Calculations on CO2 adsorbed on Al-terminated RuAl(100) precovered with 11.2 CO per nm² (1.07 nm² cell) with rev-vdW-DF2 (remark: an adsorbed state may be short-lived) yield a O-C bond length within the adsorbate of 1.17 Å.
With rev-vdW-DF2, we obtain for CO2 adsorbed on Ru/Si-terminated CsCl-type RuSi(110) precovered with 6.2 CO per nm² (0.97 nm² surface supercell) a O-C bond length within the adsorbate of 1.17 Å.